Formula	Space group	Case	Functional	Remark	Result
trigonal S3 Se3 Sn2 Ti1	P3m1	-	PBE+D3(BJ)	doubtful: the gap is so narrow that the bands may be inverted	hole effective mass (harmonic mean over directions) 0.180 m0
MnPt2Pd9	P-3m1	on the lattice of MnPt2Ni9	DFT (PBEsol)	doubtful	density of states within about 0.4 eV of the Fermi energy 1.046 states/eV per atom; near-E_F spin polarization 10.65 %
tetragonal Co1 Ni1 Si6 V1	I4mm	+2% (001) biaxial strain	revTPSS	-	density of states within about 0.2 eV of the Fermi energy 0.350 states/eV per atom
hexagonal C1 P2 V4	P-62m	-4.5% uniaxial deformation along [11-20], cell otherwise fixed	DFT (PBE)	-	average nearest-neighbor distance 2.098 angstrom; minimum distance from C to its nearest neighbors 1.971 angstrom; longest C bond length in the first coordination shell 2.080 angstrom
AuSb2GaTe5	P-3m1	-	rVV10	-	atomic volume 30.3 Å3/atom
InGaO3	R3	R3 order with 88% unlike pairs	DFT (PBE)	-	density 6.645 g/cm³; average nearest-neighbor distance 2.026 angstrom; length of lattice vector a 5.336 angstrom; lattice constant c 28.28 angstrom
tetragonal Ge3 O9 Ti2 Zr1	P4/mmm	-	mBJ	-	theoretical minimum vertical band gap 2.367 eV
cubic C1 Gd3 Sb1	Pm-3m	[110]–[001] shear strain: +2.25%	DFT (PBE)	doubtful	density of states within about 0.2 eV of the Fermi energy 0.881 states/eV per atom; near-E_F spin polarization -31.16 %